Simulation summary

tetragonal YIn2AlN4 (No. 123); r²SCAN0; calculated E_g (direct): 2.427 eV
rhombohedral ordered Sn0.5Ge0.5Se0.5Te0.5 (No. 166), ordering with R-3m symmetry, 25% of pairs unlike; r2SCAN meta-GGA; V/N: 26.9 A^3/atom
monoclinic Cu2In3Sn2 (No. 12); HSE06 hybrid DFT; V/N: 21.9 A^3/atom
cubic Ti3Pt (No. 223); DFT-LDA; density of states N(E) averaged over approximately E_F ± 0.2 eV: 1.293 states/eV per atom
tetragonal copper iron sulfide (No. 115); WC (remark: doubtful); calculated E_gap: 0.00 eV; vs experimental value: CuFeS2 (chalcopyrite, I-42d): band gap = 0.53 eV
trigonal HfVZr3S10 (No. 156); r²SCAN+D3(BJ); formation energy: -1.67 eV atom⁻¹
trigonal Cu2Al3 (No. 164), +2.4% [1-100] uniaxial strain; HSE12; density of states N(E) averaged over approximately E_F ± 0.2 eV: 0.179 states/eV per atom
orthorhombic Ti2BiSb3 (No. 42), (001) biaxial strain, ε = +0.5%; r²SCAN+rVV10; density of states N(E) averaged over approximately E_F ± 0.2 eV: 0.308 states/eV per atom